[RPBE on rescaled r2SCAN geometries] Mo in Im-3m, cleavage through a sheet of Pd on Mo sites in the (100) plane, 2.52 Pd per nm² or 1 per 4 primitive cells of the plane, neutral cell, cut between atomic planes 1.58 Å apart (remark: the same calculation in r2SCAN missed its lab check; may be of another magnetic state): change in relaxed ideal work of fracture per Pd atom (energy at the new surface minus that in the bulk, negative if embrittling) = -2.33 eV, change in relaxed work of separation ΔW_sep/W_sep,0 relative to the pure crystal = -15.5 %